- BeZn4Se2Te3 (Cm), at 1 GPa: PBEsol (remark: without LO-TO splitting) top optical phonon 492 cm⁻¹
- trigonal RbCdBiF₆ (P312): r²SCAN (remark: without LO-TO splitting) top optical phonon 424 cm⁻¹
- RbNa2P (Fm-3m): PBEsol (remark: doubtful: two programs disagree under PBEsol; without LO-TO splitting) top optical phonon 157 cm⁻¹
- V7Cr (I4/mmm), -1.5% biaxial strain in the (001) plane: HSE06 (remark: without LO-TO splitting) top optical phonon 299 cm⁻¹
- Mg2Y3Li (P4/mmm): r²SCAN (remark: without LO-TO splitting) top optical phonon 313 cm⁻¹
- rhombohedral CdHg₂Zn₂Se₅ (R3m), (0001)-plane biaxial strain: +2.4%: PBEsol (remark: without LO-TO splitting) top optical phonon 217 cm⁻¹
- tetragonal ZrAlSe (P4/nmm): MACE-MPA-0 (machine-learned potential) (remark: without LO-TO splitting) top optical phonon 309 cm⁻¹
- monoclinic palladium diphosphide (C2/c): PBEsol (remark: without LO-TO splitting) top optical phonon 458 cm⁻¹
- cubic Cs₂LiAlCl₆ (Fm3̄m), (111)-plane biaxial strain: +1.5%: HSE06 (remark: without LO-TO splitting) top optical phonon 326 cm⁻¹
- trigonal CdZn₂S₃ (P3m1), under 1.5 GPa pressure: PBEsol (remark: without LO-TO splitting) top optical phonon 347 cm⁻¹
- tetragonal NbRhIr₂ (P4/mmm): PBEsol (remark: without LO-TO splitting) top optical phonon 207 cm⁻¹
- tetragonal BaNi₂Sn₂O₇ (I4/mmm): SevenNet-0 (machine-learned potential) (remark: not the ground state; without LO-TO splitting) top optical phonon 615 cm⁻¹
- cubic V₃SnN (Pm3̄m): PBEsol (remark: without LO-TO splitting) top optical phonon 637 cm⁻¹
- Hg3ZnTe4 (Amm2), at 1 GPa: Stillinger-Weber (force field) (remark: without LO-TO splitting) top optical phonon 259 cm⁻¹
- tetragonal ScZrCuZn (P4mm): PBEsol (remark: without LO-TO splitting) top optical phonon 211 cm⁻¹
- hexagonal Rb₂NaP (P6₃/mmc), (0001)-plane biaxial strain: +1.5%: LDA (remark: without LO-TO splitting) top optical phonon 178 cm⁻¹